crystal & theory & work of interfacial separation [J/m^2] & minimum interfacial distance [Å] & interfacial contact potential [eV] \\
\hline
Cr(100) (Im-3m) covered by Co(111) (Fm-3m) & r2SCAN+rVV10 & 3.30 & 2.42 & 1.40 \\